First-principles data

InGa2P3 (space group C222) | DFT-PBEsol | density 4.414 g/cm³ | mean distance to the nearest neighbour 2.393 Å | lattice constant a 5.580 Å | lattice constant b 16.73 Å | lattice constant c 5.596 Å | mean distance from the P site to its 4 nearest neighbours 2.420 Å